Calculated properties

Calculations on a near-interface N_C at a C dangling-bond site (Si_3 back-bonds) in the Al2O3 on 4H-SiC(0001) system (1.0 Å inside 4H-SiC from interface 2, Al2O3/4H-SiC on the (000-1) C face) with HISS (remark: one site in one model; not checked against measurements) yield a passivation reaction energy (negative if exothermic) exchanging atoms with N2 molecules and graphite (Fermi level at mid-gap of 4H-SiC) of -3.30 eV.